r²SCAN+U predicts that O14 P4 V3 Zn1 (space group P2_1/c) has a formation enthalpy of -2.4 eV/atom.
r²SCAN+rVV10 predicts that Ca3SbP (space group Pmmn) has a formation enthalpy of -1.3 eV/atom.
r²SCAN gives B7 Re1 Tb3 (space group Cmcm) a formation enthalpy of -0.7 eV/atom.
r²SCAN gives Ca3 In3 Rh2 (space group P-62m) a formation enthalpy of -0.5 eV/atom.
r²SCAN predicts that Al4 Cu3 Pd1 Y2 (space group P-4m2) has a formation enthalpy of -0.6 eV/atom.
r²SCAN predicts that H6 Li1 Mn1 Rb2 (space group P-3m1) has a formation enthalpy of -0.3 eV/atom.
r²SCAN gives Mn3Rh4Si (space group I4/mmm) a formation enthalpy of -0.6 eV/atom.
r²SCAN predicts that Ir1 Ni6 V2 (space group C2/m) has a formation enthalpy of -0.2 eV/atom.